DFT results

Ag3Au5Al6 (Amm2), at 5 GPa by DFT-r2SCAN (remark: doubtful) → electronic density of states near the Fermi level (within about 0.4 eV) 0.181 states/eV per atom
C3HITe3 (P21/c, #14), at 4 GPa by rVV10 → average volume per atom 21 Å³/atom
LaAgN (P4/nmm, #129) by DFT-PBEsol → formation enthalpy -0.6 eV atom⁻¹
La4AsPTe2 (Pmm2, #25) by r²SCAN+SOC → computed E_g 0.0 eV
Pt3AgCu4In4 (P3m1, #156), on the lattice of Ni3AgCu4In4 by DFT-PBEsol → mean NN distance 2.589 Å, mean first-shell distance at the Pt site 2.842 Å
C6H6Al2F2O4 (P-1) by rVV10 → average volume per atom 10 Å³/atom
InAl4P4Sb (R3m, #160) by SCAN (remark: doubtful: it includes the strain energy of another functional's geometry) → formation enthalpy -0.5 eV atom⁻¹
Zr2SnS2Se4 (P3m1, #156), on the lattice of Zr2TiS2Se4 by r²SCAN+D3(BJ) → computed minimum vertical band gap 0.953 eV